At the r2SCAN+rVV10 level, HfO2 (polar orthorhombic Pca2₁) doped with Be on 3.12% of the cation sublattice and charge-balanced by vacancies on 1.56% of O sites (lattice-matched to the polar phase's (001) plane under 0% biaxial strain, own minimum-energy orientation, cation disorder from a single Hf31BeO63 SQS) (remark: not checked against measurements) shows a shortest lattice parameter of the pseudocubic cell of 5.032 Å, an intermediate edge length of the pseudocubic cell of 5.033 Å and a maximum pseudocubic lattice parameter of 5.232 Å.
At the r²SCAN level, a Fe_Ga-Vac_N pair in hexagonal gallium nitride (net spin moment: 4 μB for charge +2, 5 μB for charge +1) (remark: such energies were too low in their lab check) shows a vertical emission energy for radiative capture of an electron by the defect in charge state +2 of 1.36 eV and a vertical photoionization energy for hole emission from charge state +2 of 1.01 eV.
At the HSE06 level, a Ni_In center in cubic indium phosphide (space group F-43m) (net spin moment: 3 μB for charge 0, 2 μB for charge -1) (remark: a real capture probably passes through an excited state; from an extrapolated curve; such barriers missed their lab check, and real ones can be far lower) shows a classical electron-capture energy barrier from the crossing of the configuration-coordinate curves, initial charge 0 of 1.22 eV and a classical activation energy for hole capture at charge -1, from the CC diagram of 0.00 eV.
According to PW6B95-D3(BJ)//ωB97X-D3(BJ), the reactant complex of the gas-phase ligand exchange NbCp(CO)4 + Al(CH3)3 → Nb(CH3)(CO)4 + Al(CH3)2Cp (singlet state) (remark: not checked against measurements) has a ΔH(298 K) relative to separated reactants of -23.6 kJ/mol.
According to HSE06 on r2SCAN geometries, a Ga atom (bonded to 4 O; 3.47 Å from the defect) at interstitial H (charge +1; as a hydroxyl; nearest metals Zn at 2.4 Å, Ga at 2.4 Å, Zn at 2.6 Å, In at 2.7 Å and Ga at 2.8 Å) in a-In–Ga–Zn–O with cation ratio In:Ga:Zn = 1:1:4 (remark: such values missed their lab check; a learned potential made the glass; includes a lasting rearrangement of the glass) has a NQCC C_Q for Ga-71 of 17.2 MHz.
At the DD-PBE0 on HSE06 geometries level, a Sc_La center in hexagonal lanthanum oxide (space group P-3m1) (charge -1, spin 1/2, about Cs symmetry, nucleus: La with 7 O at 2.36 to 2.87 Å, 3.8 Å from the atom with the most spin, mean of 2 alike) (remark: the cell is far too small for this state) shows a Voronoi atomic spin population ρ of 0.061 electrons.
According to PBE0-D3(BJ)//ωB97X-D3(BJ), the encounter complex for gas-phase conversion of Mo(CH3)F5 and Al(CH3)3 into Mo(CH3)2F4 and Al(CH3)2F by ligand exchange (singlet state) (remark: not checked against measurements) has a ΔH(298 K) relative to separated reactants of -37.6 kJ/mol.
At the transition-state theory with Eckart tunneling on ωB97M-V//ωB97X-D3(BJ) level, the gas-phase oxygen transfer Rh(EtCp) + N2O → RhO(EtCp) + N2 (remark: this method missed its lab check on rates; needs a change of spin, so may be far slower; overstated, as the saddle lies below the reactants; a far lower saddle may exist) shows a log10 of the triplet-channel high-pressure limiting rate coefficient in cm³ molecule⁻¹ s⁻¹ at 100 °C of -9.5, a log10 of the triplet-channel high-pressure limiting rate coefficient in cm³ molecule⁻¹ s⁻¹ at 200 °C of -10.0, a log10 of the triplet-channel high-pressure limiting rate coefficient in cm³ molecule⁻¹ s⁻¹ at 300 °C of -10.5 and a log10 of the triplet-channel high-pressure limiting rate coefficient in cm³ molecule⁻¹ s⁻¹ at 400 °C of -11.0.
According to HSE06, a Ti_Ga center in monoclinic gallium oxide (charge 0, spin 1/2, on the Ga site with 6 O at a mean 2.00 Å, about Cs symmetry, nucleus: Ga with 6 O at 1.93 to 2.07 Å, 3.07 Å from the atom with the most spin, mean of 2 alike) (remark: the isotropic part lacks core polarization) has a ⁶⁹Ga isotropic hyperfine coupling of 124 MHz and an axial hyperfine coupling constant b of ⁶⁹Ga (with A∥ = a + 2b) of 1.33 MHz.
At the DD-PBE0 level, the Cl_O defect in a-Ga-Zn-O (Ga/Zn = 1/5) (replacing O that was bonded to Zn at 1.82, 2.05, 2.12 and 2.18 Å, Fermi energy at the conduction band edge, with respect to ½Cl2 and ½O2) (remark: a learned potential made the glass; not checked against measurements; one site in one model; includes a lasting rearrangement of the glass) shows an E^f (q = +1) of 0.81 eV.
According to HSE06 ΔSCF on r2SCAN+rVV10 geometries, a C atom (in a molecule with no bond to the surface; bonded to 3 H and C; one of 6 alike) of intact adsorbed W(NtBu)2(NMe2)2 on silanol-terminated SiO2 (α-cristobalite, (101) face) with 4.9 single ≡Si–OH sites per nm² (surface coverage 0.61 nm⁻²) (remark: not checked against measurements) has a core-level C 1s binding-energy shift (relative to C bonded to 3 H and C in gaseous W(NtBu)2(NMe2)2) of 0.28 eV.
At the HSE06 on r2SCAN geometries level, an O atom (bonded to 3 In; 2.86 Å from the defect) at two interstitial H from a split H2 (charge 0; as one H on metal and a hydroxyl; the metals nearest to either H are In at 1.8 Å, Zn at 2.3 Å, Zn at 2.4 Å, In at 2.8 Å and In at 2.8 Å) in amorphous In-Zn oxide (In:Zn = 5:1) (remark: such values missed their lab check; a learned potential made the glass) shows a ¹⁷O quadrupole coupling constant (C_Q) of 4.74 MHz.
According to harmonic transition-state theory on r2SCAN+rVV10//rev-vdW-DF2, the C2H2* → CHC* + H* step on CsCl-type RuSi(110) with Ru/Si termination and a SiCl precoverage of 9.3 nm⁻² (lateral cell area: 0.97 nm²) (remark: the same calculation in rev-vdW-DF2 missed its lab check on clean surfaces' barriers; the surface itself rearranges; the layer rearranges into a lower form than its reference; the layer has a lower arrangement that the search missed) has a log10 of the forward rate coefficient in s⁻¹ at 200 °C of -1.4, a log10 of the forward rate coefficient in s⁻¹ at 300 °C of 1.1 and a log10 of the forward rate coefficient in s⁻¹ at 400 °C of 3.0.
At the r2SCAN+rVV10 level, tetragonal (P42/nmc) Hf0.5Zr0.5O2 with Mg on 6.25% of the cation sites and compensating vacancies on 3.12% of the O sites (clamped to the polar phase's (111) plane at -2% biaxial strain, in its own lowest orientation, one quasi-random Hf15Zr15Mg2O62 cell) (remark: the tetragonal cell is distorted, and is tetragonal only on average) shows a cell volume normalised by the number of cation sites of 33.13 Å3 and an average biaxial film stress σ_f (compressive negative) of -1.2 GPa.
At the rev-vdW-DF2 level, an ordered monolayer of the phosphonic acid C7H9O3P (R-PO(OH)2 → RPO3H* + ½ H2, R = benzyl) on (110) face of bare tungsten (4.04 molecules/nm², 2 per cell) (remark: this kind of calculation missed its lab check) shows a d_SAM (top uncoated-surface atom to top adsorbate atom, excl. H) of 7.5 Å.
At the r²SCAN level, the recoil ejection of Mo from the surface of N-modified Mo(100) (5.1 N nm⁻² added to the bare surface) (Mo kicked along the outward surface normal, bonded to the surface by 9 Mo-Mo and 2 Mo-N bonds, 0.44 Å beneath the topmost atom, 0.79 nm² supercell, T = 0 K) shows a mean d_Mo-Mo to the surface prior to the kick of 2.96 Å, a mean d_Mo-N to the surface prior to the kick of 2.26 Å, an atoms-in-molecules (AIM) charge on the kicked Mo before the impulse of 0.45 e, a mean Bader charge on the bonded Mo neighbors before the kick of 0.29 e and a mean Bader charge on the bonded N neighbors before the kick of -1.36 e.